Simulation summary

Compound  Space group  Theory  Density [g/cm³]  Cohesive energy [eV/atom]
Li2ZrF6  Fddd  DFT-r2SCAN  3.21  5.21